Calculations on a two-dimensional structure of SiBiTe₃ (R3̄) (3 layers) with HSE06+D3 yield an electron effective mass m* of 0.12 m0.